Crystal & Method & Result \\
\hline
4H-SiC, doped with 10^19.5 cm⁻³ Al, grown at 2000 °C with anion share 1 & HSE06 defect energies in mass action & log₁₀ of the hole density in cm⁻³ 18.31; log10 of the compensating charge density in cm⁻³ 15.5; log10 dopant solubility [cm^-3] 20.08; thermodynamic supersaturation -0.479 eV \\
10^20.7 cm⁻³ Nb-doped WS$_{2}$ from growth at 1100 °C and anion share 0.85 & VASP (PBEsol) & log₁₀ of the hole density in cm⁻³ 20.70; thermodynamic supersaturation -0.207 eV \\